Calculated properties

B3LYP-D4/C-PCM with no outer waters predicts that the aqueous species Cu(C₆H₁₅NO₃)(H₂O)²⁺ (trigonal bipyramidal, doublet, ligand bound by 3 alcohol OH and 1 amine N, protonated at coordinated alcohol O ×3; ligand, in any protonation state: triethanolamine) (remark: a structure keeps a stray imaginary mode) has a distance from the Cu center to the coordinated amine nitrogen of 2.023 Å, a shortest bond length from Cu to the ligand's alcohol OH of 2.081 Å, a longest bond length from Cu to the ligand's alcohol OH of 2.115 Å and a d(Cu–OH2) of 1.991 Å. rev-vdW-DF2 gives the band of the wag of CH2 bonded to C and Ru (mixed with the bend of OH bonded to two Al; 2 modes per cell) at the reacting site after the step Ru(dmbd)(CO)3 → Ru(dmbd)(CO)2* + CO (dmbd = 2,3-dimethylbutadiene) on hydroxylated α-Al2O3(0001), with 15.3 bridging OH per nm² (1.4 nm² cell) (remark: not checked against measurements; the product may have lower forms) an infrared band strength per cell for out-of-plane polarisation of 11 km/mol. CCSD(T)//ωB97X-D3(BJ) predicts that gaseous Si(iBu)Cl3 (name: trichloro(isobutyl)silane) has an adiabatic electron affinity of 0.25 eV. r²SCAN on PBEsol geometries gives anti-site disordering in Al₃Ru₂ [I4/mmm, #139] (chemical long-range order 0.00 (1 ordered, 0 random), spin-polarized from a ferromagnetic start) (remark: the lattice partly rebuilt itself on relaxing; a cell changed shape, which a film might not allow; this functional tends to overestimate metals' moments; relaxed without spin) a Fermi-level DOS per atom of 0.50 states/(eV atom) and a per-atom energy increase over the pristine crystal of 0.358 eV atom⁻¹.